Task: estimate the phonons at Γ and the response to a field (r²SCAN+U) result for cubic sodium wolframate.
Answer: ε_static as supplied to AMSET 5.7 and effective polar phonon frequency in energy units 50 meV

Q: What does phonons at Γ and the response to a field (r²SCAN+rVV10) give for orthorhombic germanium(II) sulfide (Pnma, no. 62)?
A: The ε_static as supplied to AMSET is 18.0 and the effective polar phonon frequency in energy units is 36 meV.

Task: estimate the phonons at Γ and the response to a field (r²SCAN) result for spinel CdAl2S4 (Fd-3m).
Answer: ε_static as supplied to AMSET 10.7 and effective polar phonon frequency in energy units 48 meV

Q: What does phonons at Γ and the response to a field (r²SCAN) give for Ag₃VO₄ (silver orthovanadate) (C2/c, no. 15)?
A: The ε_static as supplied to AMSET is 10.4 and the effective polar phonon frequency in energy units is 28 meV.

Q: What does phonons at Γ and the response to a field (r²SCAN) give for In₁₀CuAgS₁₆ (P-4m2, no. 115)?
A: The ε_static as supplied to AMSET is 13.3 and the effective polar phonon frequency in energy units is 36 meV.

Task: estimate the phonons at Γ and the response to a field (r²SCAN+rVV10) result for BeZn₃Te₄ (P-43m, no. 215) (temperature: 900, carriers: electrons, doping: 19).
Answer: ε_static as supplied to AMSET 9.8 and effective polar phonon frequency in energy units 28 meV

Task: estimate the phonons at Γ and the response to a field (r²SCAN+rVV10) result for MgCd2S3 (Cmc21).
Answer: ε_static as supplied to AMSET 7.8 and effective polar phonon frequency in energy units 39 meV

Q: What does phonons at Γ and the response to a field (r²SCAN+rVV10) give for SiBr₂Cl (C2/m, no. 12)?
A: The ε_static as supplied to AMSET is 3.5 and the effective polar phonon frequency in energy units is 41 meV.

Task: estimate the phonons at Γ and the response to a field (r²SCAN) result for AgScSe2 (P-3m1).
Answer: ε_static as supplied to AMSET 23.4 and effective polar phonon frequency in energy units 25 meV

Task: estimate the phonons at Γ and the response to a field (r²SCAN) result for AuNa₂As (Cmcm, no. 63).
Answer: ε_static as supplied to AMSET 20.9 and effective polar phonon frequency in energy units 20 meV

Task: estimate the phonons at Γ and the response to a field (r²SCAN) result for AlHg₂AgS₄ (I-4, no. 82).
Answer: ε_static as supplied to AMSET 14.5 and effective polar phonon frequency in energy units 21 meV

Q: What does phonons at Γ and the response to a field (r²SCAN) give for half-Heusler SnNiTh?
A: The ε_static as supplied to AMSET is 30.5 and the effective polar phonon frequency in energy units is 20 meV.